Simulation summary

aqueous conversion of [Zr(C2O4)(OH)2(H2O)3] (capped trigonal prismatic, singlet, ligand bound by 2 carboxyl O) to [Zr(C2O4)(OH)2(H2O)4] (dodecahedral, singlet, ligand bound by 2 carboxyl O), balanced by liquid water; ligand, in any protonation state: oxalate by ωB97M-V/SMD//B3LYP-D4 with 12 explicit outer waters and a learned potential's vibrations (remark: not checked against measurements; unsure by about 10 kJ/mol) -> standard Gibbs energy change at 25 °C 20.0 kJ/mol